Calculated properties

[GGA-PBEsol] MnCo₄Ga₃ [Pmmm], neutral Ga on the Mn site (Ga_Mn), 32-atom cell, μ_i = μ_i(pure element): formation energy = -0.71 eV
[r2SCAN+D3(BJ)] Nb₂Sn₂S₇Se [P3m1], neutral S monovacancy (V_S) (site 6 of 7), supercell of 36 atoms: density of states N(E) averaged over approximately E_F ± 0.4 eV = 0.303 states/eV per atom
[optB88-vdW] Y₂NiAl₈ [P4/mmm], neutral Al on the Y site (Al_Y), 33-atom cell, μ_i = μ_i(pure element) (remark: doubtful: it includes the strain energy of another functional's geometry): formation energy = 2.55 eV
[r2SCAN+D3(BJ)] Ge₂PtSe₂Te₂ [C2/m]: heat of formation = -0.28 eV/atom
[SevenNet-0 (machine-learned potential)] MoSi₇C₈ [I4̄m2], Ga replacing Si (Ga_Si) (site 2 of 2), 1/14 substitution: ΔE_sub = 1.08 eV
[GGA-PBEsol] NiPt, (001) film, thickness ≈ 8 Å, Fe substituted for the outermost Ni: E_vac − E_F = 5.29 eV
[SCAN+rVV10] Rh2In3, (0001) film, about 11 Å thick, with Al for the outermost In: E_vac − E_F = 4.77 eV
[GGA-PBEsol] V₂MoFe [P4/mmm], Ni replacing Fe (Ni_Fe), 1/8 substitution: ΔE_sub = 0.32 eV
[MS1] SrPtAs, (11-20) film, slab thickness of about 11 Å, indexed in the ordered cell, Sr atoms nearest the surface replaced with Ca: E_vac − E_F = 4.08 eV
[GGA-PBEsol] Ti3NbC2N2 [Pm], Sb substituting for Nb (next to 4 C and 2 N), 1 in 4: density of states N(E) averaged over approximately E_F ± 0.4 eV = 0.360 states/eV per atom
[HSE] V₃Cr₄(112̄0) slab [R3m], slab thickness = 8.1 Å: density of states N(E) averaged over approximately E_F ± 0.2 eV = 0.671 states/eV per atom
[GGA-PBEsol] Nb₂WMoC₄ [P3m1]: density of states N(E) averaged over approximately E_F ± 0.2 eV = 0.436 states/eV per atom, arithmetic mean of the Voigt and Reuss shear moduli = 179.0 GPa, Hill Young's modulus E_H = 455.6 GPa, single-crystal elastic constant C11 = 560.5 GPa, single-crystal elastic constant C12 = 218.5 GPa, single-crystal elastic constant C13 = 161.4 GPa
[r²SCAN] Cs₂IrClBr₅ [I4mm], neutral Cl on the Br site (Cl_Br) (site 2 of 2), supercell of 36 atoms: average outward displacement of the defect's nearest neighbors = 0.013 Å, maximum host-atom displacement = 0.054 Å
[r²SCAN] PbGe2F6 [C2/m]: heat of formation = -2.32 eV/atom
[r²SCAN] Cs₂MnBr₆(111) slab [Fm3̄m], slab thickness = 12.2 Å: valence band maximum below the vacuum level = 6.25 eV
[HSE12s] PtCu [Pm-3m]: calculated bandgap energy = 0.00 eV
[PET-OMat-S (machine-learned potential)] Al₂GaB₃N₆ [P31m]: arithmetic mean of the Voigt and Reuss shear moduli = 129.5 GPa, Hill Young's modulus E_H = 328.5 GPa, maximum zone-centre phonon frequency ω_max of the modelled cell = 1014 cm-1, enthalpy of mixing ΔH_mix from the P3m1 end members AlBN₂ and GaBN₂ = -0.629 meV per atom, Poisson's ratio (Hill) = 0.268, empirically predicted hardness H_V = 19.55 GPa
[MGGAC] Ta₄Mn(110) slab [I4/m], slab thickness = 5.1 Å: density of states N(E) averaged over approximately E_F ± 0.2 eV = 1.123 states/eV per atom
[r2SCAN-L] Co₅NiCu₄ [P3m1]: density of states N(E) averaged over approximately E_F ± 0.4 eV = 0.808 states/eV per atom, spin polarisation in the vicinity of the Fermi level = -60.92 %, largest single-site spin moment (m_max) = 1.714 μ_B
[r2SCAN+D3(BJ)-ATM] CuC₄N₂H₄Cl₂ [C2/m], sheet, 1-layer: hole effective mass (harmonic mean over directions) = 1.489 mₑ, largest single-site spin moment (m_max) = 0.611 μ_B
[r2SCAN-L] Ag2Ga2S3Te [C2], Ge substituting for Ga, 1 in 8 (remark: doubtful: it includes the strain energy of another functional's geometry): ΔE_sub = 1.86 eV
[LDA] Na [Im-3m], neutral Na vacancy, 32-atom cell (remark: doubtful): density of states N(E) averaged over approximately E_F ± 0.4 eV = 0.529 states/eV per atom
[MS0] HfSn7B4N4 [Cm] (remark: doubtful: it includes the strain energy of another functional's geometry): enthalpy of mixing ΔH_mix from the Cmcm end members Hf₂BN and Sn₂BN = -46.04 meV per atom
[WC] Heusler MnCo₂Si [Fm3̄m], Sc replacing Co (Sc_Co), 1/16 substitution (remark: doubtful: the average over energy may be far from the value at the Fermi level itself, and can even change the other way): density of states N(E) averaged over approximately E_F ± 0.4 eV = 0.415 states/eV per atom, spin polarisation in the vicinity of the Fermi level = 30.42 %
[r²SCAN] Y₂Ir₃Ga [P6₃/mmc]: density of states N(E) averaged over approximately E_F ± 0.4 eV = 0.583 states/eV per atom
[HSE] Sc6BiSe3 [P21/m], (010) surface, 7.7 Å film: density of states N(E) averaged over approximately E_F ± 0.2 eV = 0.658 states/eV per atom
[LDA] MoFe₄ [I4/m] (remark: doubtful): density of states N(E) averaged over approximately E_F ± 0.4 eV = 0.714 states/eV per atom, spin polarisation in the vicinity of the Fermi level = 2.74 %, largest single-site spin moment (m_max) = 2.262 μ_B
[r²SCAN] LaRhGe₂ [Cmcm], neutral Rh monovacancy (V_Rh), 32-atom cell, μ_i = μ_i(pure element): formation energy = 2.02 eV
[PET-OMat-S (machine-learned potential)] Li4Ga4S4Te3Se [P1]: polycrystalline transverse sound velocity = 2.173 km s⁻¹, Debye temperature from elastic constants = 248.4 K
[GGA-PBEsol] indium phosphide, (100) film, thickness ≈ 14 Å, N substituted for the outermost P: valence band maximum below the vacuum level = 4.93 eV
[HSE] Fe₄CoPt₃(100) slab [I4/mmm], slab thickness = 5.6 Å: calculated bandgap energy = 0.00 eV
[CHGNet 0.3.0 (machine-learned potential)] UCuSb2 [P4/nmm], (100) surface, 6.4 Å film: surface energy per unit area = 0.55 J m⁻²